Calculated properties

With r2SCAN+rVV10, we obtain for the reaction O-H* + InMe3 → O-InMe2* + CH4 (first ligand exchange) on hydroxylated monoclinic HfO2(001), with 7.6 bridging OH per nm² (1.06 nm² cell) a highest occupied level of the slab (before the step, relative to vacuum) of -7.11 eV, a lowest unoccupied level of the slab (before the step, relative to vacuum) of -2.31 eV and a change in the cell's outward dipole (at the transition state, from the surface before the step) of 0.05 e Å.
Calculations on the etch step HBr(g) → Br (on 3 Y) + H (on 1 O) (HBr splitting its H-Br bond, starting over Y and O) on bare C-type (bixbyite) Y2O3(111) (1.94 nm² cell) with r2SCAN+rVV10 yield a highest occupied level of the slab (before the step, relative to vacuum) of -5.72 eV, a lowest unoccupied level of the slab (before the step, relative to vacuum) of -2.22 eV and a change in the cell's outward dipole (with the products adsorbed, from the surface before the step) of -0.11 e Å.
Calculations on the etch step CHF3(g) → CHF (on 1 N) + 2 F (each on 1 Si), with the surface's Si-N parted (CHF3 breaking its C-F bond) on pristine (0001) facet of β-phase Si3N4 (1.50 nm² cell) with r2SCAN+rVV10 (remark: the surface is metastable, as it has a lower form) yield a highest occupied level of the slab (before the step, relative to vacuum) of -6.21 eV, a lowest unoccupied level of the slab (before the step, relative to vacuum) of -3.33 eV, a change in the cell's outward dipole (at the transition state, from the surface before the step) of 0.53 e Å and a Hirshfeld charge of the reacting Si atom (at the transition state) of 0.45 e.
Calculations on the etch step *NH + HF(g) → F (on 1 Ga) + *NH-H (HF splitting its H-F bond; once the site has reacted with 1 HF) on bare (10-10)-oriented GaN substrate (0.99 nm² cell) with r2SCAN+rVV10 yield a highest occupied level of the slab (before the step, relative to vacuum) of -6.35 eV, a lowest unoccupied level of the slab (before the step, relative to vacuum) of -4.37 eV and a change in the cell's outward dipole (at the transition state, from the surface before the step) of -0.08 e Å.
With r2SCAN+rVV10, we obtain for the etch step (*Si)SiHCl2 + HF(g) → *SiH + SiHCl2F(g) (HF breaking the last Si-Si back bond) on Si(111), with one H on each top Si atom (1.15 nm² cell) (remark: its k-points omit Γ, so the gap may be too wide) a highest occupied level of the slab (before the step, relative to vacuum) of -5.32 eV, a lowest unoccupied level of the slab (before the step, relative to vacuum) of -3.88 eV and a highest occupied level of the slab (after the step, with any gaseous product gone, relative to vacuum) of -5.05 eV.
Calculations on the etch step (*O)3SiH + HF(g) + H2O(g) → (*O)2SiHF + *OH + H2O(g) (HF breaking the Si-O back bond, with H2O as the proton's relay) on α-cristobalite SiO2(101) with 4.9 single silanols per nm² (1.63 nm² cell) with r2SCAN+rVV10 yield a highest occupied level of the slab (before the step, relative to vacuum) of -8.08 eV, a lowest unoccupied level of the slab (before the step, relative to vacuum) of -1.38 eV and a change in the cell's outward dipole (at the transition state, from the surface before the step) of 0.17 e Å.
With r2SCAN+rVV10, we obtain for the etch step CCl4(g) → CCl2 (near the surface, with no covalent bond to it) + Cl (on 1 Ge) + Cl (on 1 Si) (CCl4 breaking its C-Cl bond) on bare Si0.5Ge0.5(100), with buckled dimers (p(2×2)) (1.22 nm² cell) (remark: its k-points omit Γ, so the gap may be too wide; one random arrangement of the alloy) a highest occupied level of the slab (before the step, relative to vacuum) of -5.29 eV and a lowest unoccupied level of the slab (before the step, relative to vacuum) of -4.72 eV.
Calculations on initially bare wurtzite ZnO(10-10), after replacing 0.7 O per nm² by S (1.34 nm² cell) with HSE06//r2SCAN+rVV10 yield a highest occupied level of the slab (relative to vacuum) of -6.63 eV and a lowest unoccupied level of the slab (relative to vacuum) of -4.28 eV.
Calculations on fluorinated α-Al2O3(0001) with 10.2 F/nm² (in a rebuilt form of the surface, 1.37 nm² cell) with HSE06-D3(BJ)//r2SCAN+rVV10 (remark: the starting site has a lower form; the surface has many rebuilt forms, and lower ones may exist) yield a highest occupied level of the slab (relative to vacuum) of -10.26 eV and a lowest unoccupied level of the slab (relative to vacuum) of -3.06 eV.
With r2SCAN+rVV10, we obtain for an inhibitor layer of ethanol (bound by EtOH + OH* → C2H5O* + H2O) on a-Ta2O5 (4.7 OH/nm²) (1.27 nm² cell, 0.8 molecules per nm²) (remark: one patch of a glass that a learned potential made; the slab has a lower form) a highest occupied level of the slab (relative to vacuum) of -6.62 eV and a lowest unoccupied level of the slab (relative to vacuum) of -2.85 eV.
Calculations on a neutral Ge atom on C's site in H-covered diamond(111) (0.88 nm² cell) with r2SCAN+rVV10 (remark: its k-points omit Γ, so the gap may be too wide) yield a highest occupied level of the slab (with Ge in the third atomic layer, relative to vacuum) of -3.61 eV, a lowest unoccupied level of the slab (with Ge in the third atomic layer, relative to vacuum) of -0.59 eV, a highest occupied level of the slab (with Ge in the fourth atomic layer, relative to vacuum) of -3.65 eV and a lowest unoccupied level of the slab (with Ge in the fourth atomic layer, relative to vacuum) of -0.60 eV.
Calculations on the etch step *Al + *NH2 + HF(g) + NH3(g) → *Al-F + NH3(g) + NH3(g) (HF turning NH2 into NH3, with NH3 as the proton's relay) on AlN(0001) with 75% of the top-layer Al atoms terminated by NH2 and 25% by NH3 (1.00 nm² cell) with r2SCAN+rVV10 (remark: one edge is a state of the slab's back; the polar slab has an unscreened field) yield a highest occupied level of the slab (before the step, relative to vacuum) of -5.24 eV, a lowest unoccupied level of the slab (before the step, relative to vacuum) of -2.39 eV, a highest occupied level of the slab (after the step, with any gaseous product gone, relative to vacuum) of -5.42 eV and a lowest unoccupied level of the slab (after the step, with any gaseous product gone, relative to vacuum) of -2.76 eV.
Calculations on F/Ge(100), coverage 7.8 F nm⁻², adsorbed on the clean p(2×2) buckled-dimer reconstruction (1.28 nm² cell) with r2SCAN+rVV10 (remark: a rebuilt layer, which a real surface needn't reach; this method missed its lab check on level shifts) yield a highest occupied level of the slab (relative to vacuum) of -6.93 eV and a lowest unoccupied level of the slab (relative to vacuum) of -5.63 eV.
Calculations on monolayer MoS2, after replacing 5.7 S per nm² by F (1.40 nm² cell) with r2SCAN+rVV10 (remark: a rebuilt layer, which a real surface needn't reach) yield a highest occupied level of the slab (relative to vacuum) of -5.75 eV and a lowest unoccupied level of the slab (relative to vacuum) of -5.36 eV.
With r2SCAN+rVV10, we obtain for initially clean bixbyite In2O3(111) with 3.4 O atoms per nm² each replaced by 2 Cl (1.78 nm² cell) (remark: a rebuilt layer, which a real surface needn't reach) a highest occupied level of the slab (relative to vacuum) of -7.23 eV and a lowest unoccupied level of the slab (relative to vacuum) of -5.70 eV.